Crystal  Symmetry  Method  Result
triclinic Ag₇F₁₂Mn  No. 2  r2SCAN+U  Ag 4d contribution to N(E_F) in states per eV per Ag atom 0.23; Mn 3d contribution to N(E_F) in states per eV per Mn atom 0.022; F 2p contribution to N(E_F) in states per eV per F atom 0.067
monoclinic BiCuLi₄O₆  No. 5  r²SCAN  energy above the hull (EAH) 9 meV/atom; E_coh per atom 4.00 eV atom⁻¹; theoretical density 5.71 g/cm^3; spin-orbit-corrected formation energy per atom -1.497 eV atom⁻¹
hexagonal Lu₅NiPb₃  No. 193  r²SCAN  spectral position of the reflectivity minimum 540 nm; R at the reflectance dip 47 %
monoclinic AlCaZn  No. 12  r²SCAN  enthalpy of formation -0.3 eV atom⁻¹
PuBr2  P-3m1  r2SCAN+rVV10  volume-specific absorption cross-section σ_abs/V of a small sphere in H₂O (400–700 nm) 11 μm²/μm³; volume-specific absorption cross-section σ_abs/V of a small sphere in H₂O (700–1350 nm) 16 μm²/μm³
tetragonal C₂NiSc  No. 129  r²SCAN  average volume of scandium atoms by Bader partitioning 9.4 Å3; average volume of nickel atoms by Bader partitioning 10.2 Å3; average volume of carbon atoms by Bader partitioning 10.6 Å3
rhombohedral HfI₆In₂  No. 148  r2SCAN+rVV10  calculated minimum vertical band gap in the presence of SOC 2.01 eV
trigonal GaO₆SbSn  No. 163  r²SCAN  K_0 209 GPa
Cs2GeTe3O12  R-3m  r2SCAN + SOC  spin-splitting energy ΔE (VB) 0.00 meV; k-linear spin-splitting coefficient of the valence band 0.00 eV Å; magnitude of the conduction-band spin splitting 0.00 meV; spin-splitting coefficient α_CB 0.00 eV Å
monoclinic CCoMoSi₂Y₂  No. 8  r²SCAN  Co NQCC (absolute value) 23.2 MHz; highest nuclear quadrupole resonance frequency of cobalt 4.55 MHz; EFG tensor eigenvalue V_zz for C -3.05 ×10²¹ V/m²; carbon electric field gradient (EFG) asymmetry parameter 0.35
monoclinic CaNi₃P₂  No. 12  r²SCAN  ħω_p 3.05 eV; root-mean-square Fermi velocity 3.09 ×10⁵ m/s; ρ_0λ product 17.6 ×10⁻¹⁶ Ω m²; minimum unscreened plasma frequency 2.55 eV; max. plasma freq. 3.73 eV; figure of merit ρλ along the optimal transport axis 13.0 ×10⁻¹⁶ Ω m²
orthorhombic Nb₁₃W₃  No. 38  r²SCAN  W–W nearest-neighbor distance 2.77 angstrom; d_NN(Nb–W) 2.80 angstrom